With RPBE//rev-vdW-DF2, we obtain for the dissociation of adsorbed CH3CH2OH into adsorbed CH3CHOH and H on Br-precovered Mo(110) (5.3 Br atoms per nm²) (surface cell area 1.12 nm²) (remark: not checked against measurements; the layer rearranges into a higher form than its reference, and a lower one may exist) a surface reaction energy ΔE, each adsorbate in its own cell of 0.57 eV.
Calculations on gaseous SnF4(OMe2)⁺ (doublet, in loosely held pieces, cation of: (dimethyl ether)tetrafluorotin) with ωB97X-D3(BJ) yield a shortest Sn–F distance of 1.864 Å and a Sn–O separation of 4.381 Å.
Calculations on orthorhombic CaPdSn in Pnma (r2SCAN-optimized geometry with lattice parameters b < a < c) with r²SCAN with spin–orbit coupling yield a ballistic conductance per unit area across the (001) plane of 0.371 ×10¹⁵ S/m², a ballistic conductance per unit area across the (100) plane of 0.271 ×10¹⁵ S/m², a ballistic conductance per unit area across the (010) plane of 0.394 ×10¹⁵ S/m², a ballistic conductance per unit area across the (110) plane of 0.364 ×10¹⁵ S/m², a ballistic conductance per unit area across the (101) plane of 0.350 ×10¹⁵ S/m² and a ballistic conductance per unit area across the (011) plane of 0.411 ×10¹⁵ S/m².
Calculations on AlN in the flat-layer P6_3/mmc-type hexagonal structure (planarity imposed), with Mg on 16.7% and V on 8.33% of cation sites (fully relaxed, single Al36Mg8V4N48 SQS) with r²SCAN+rVV10 yield an average QTAIM atomic charge of Al of 2.52 e, an average QTAIM atomic charge of Mg of 1.71 e, an average QTAIM atomic charge of V of 2.01 e and an average QTAIM atomic charge of N of -2.34 e.
Calculations on gaseous RuCl2(OH)⁺ (triplet, cation of: dichloro(hydroxo)ruthenium) with ωB97X-D3(BJ) yield a zero point energy (ZPE) of 0.449 eV, an ω_min (harmonic) of 82 cm⁻¹ and a highest harmonic frequency of 3698 cm⁻¹.
Calculations on an ordered monolayer of the phosphonic acid C4H11O3P (R-PO(OH)2 → RPO3* + H2, R = butyl) on clean Cu(100) (3.94 molecules per square nanometre, with 1 in the computational cell) with rev-vdW-DF2 (remark: not checked against measurements) yield a SAM formation energy per molecule vs the unfunctionalized surface and gas-phase precursor (negative if exothermic) of -1.54 eV, a monolayer formation energy per unit area from the uncoated surface and the gas (negative if favourable) of -6.1 eV/nm² and a work function of the unfunctionalized surface of 4.81 eV.
With HSE06-D3//r²SCAN+rVV10, we obtain for HCl adsorbed at the a-Si3N4 surface with 4.3 nm⁻² NH2 and 4.3 nm⁻² NH (coverage 0.86 per nm², reacted: split into Cl (unbound) and H (on N), 1 Cl-H bond opened) (remark: not checked against measurements; one small patch, and a learned potential made the glass; the surface is metastable, as it has a lower form; other products may be lower) a reactive adsorption energy from the gas (negative if exothermic) of -1.49 eV.
With HSE06, we obtain for polar orthorhombic (Pca21) ZrO2 with Tb on 6.25% of the cation sites and compensating vacancies on 1.56% of the O sites (fully relaxed, one Zr30Tb2O63 special quasirandom structure (SQS), single-domain, x_1 along the long axis and x_3 along P, with P referenced to fluorite) (remark: not checked against measurements) a C11 of 338 GPa, a C22 of 391 GPa, a C33 of 396 GPa, a C23 of 134 GPa, a C13 of 106 GPa and a C12 of 136 GPa.